DFT results

SCAN run on hexagonal Y3CuIn2Al3 intermetallic (P-62m, hexagonal) finished: density of states N(E) averaged over approximately EF ± 0.2 eV = 0.439 states/eV per atom